Computed values

Crystal & Space group & Method & Magnetization M [μB/atom] \\
\hline
NbTi$_3$Sb & P-1 & r²SCAN & 0.00 \\
U$_2$Tl$_3$LiS$_6$ & C2/m & r²SCAN+rVV10 & 0.00 \\
FeTeO$_3$F & P2$_1$/c & r²SCAN+U & 0.00 \\
HfMn3Pd12 & P4/mmm & r²SCAN & 0.00 \\
Ag$_2$Pd$_4$Fe & R-3m & r²SCAN & 0.00 \\
Al$_3$NiFe$_2$ & Pmmm & r²SCAN & 0.00 \\
Sn$_8$Co$_7$ & P2/m & r²SCAN & 0.42 \\
GaRuSbO6 & P42nm & r²SCAN & 0.00 \\
RuCoKCl$_6$ & C2 & r²SCAN+U+rVV10 & 0.00 \\
Ca2CoC4 & Ibam & r²SCAN & 0.00 \\
ordered Hf$_{0.5}$Ti$_{0.5}$Ag & P4mm & r²SCAN & 0.00 \\
Tl2Ag2US4 & C2/m & r²SCAN & 0.22 \\
In$_2$MnBiSe$_6$ & C2/c & r²SCAN+rVV10 & 0.40 \\
Pt$_2$CoZr & P4/mmm & r²SCAN & 0.00 \\
ZnRhNi$_3$ & P2$_1$/m & r²SCAN & 0.47 \\
Al$_2$EuTe$_4$ & P4/nbm & r²SCAN+rVV10 & 1.00 \\
Zn$_9$Ir$_4$Ti$_{11}$ & Cmmm & r²SCAN & 0.12 \\
OsHg$_2$NaO$_4$ & I-4m2 & r²SCAN+rVV10 & 0.00 \\
UOBr & R-3m & r²SCAN+rVV10 & 0.00 \\
ZnRu2O6 & P321 & r²SCAN & 0.00 \\
iron vanadate & I-4 & r²SCAN+U & 0.00 \\
CoSrGe$_2$ & R-3m & r²SCAN & 0.23 \\
Pu$_4$Cl$_5$F$_4$ & I4/m & r²SCAN+U & 1.77 \\
CuBiTeO$_6$ & Pc & r²SCAN & 0.00 \\